When an O atom (bonded to 2 In, 1 Ga and 1 Zn at 1.93 to 2.26 Å) in low-density amorphous InGaZnO4 (5.24 g/cm³) (sample 5, generated by quenching, no defect introduced) is calculated with r²SCAN with semicore states (remark: such values missed their lab check; a learned potential made the glass), the NQCC C_Q for ¹⁷O is 2.40 MHz.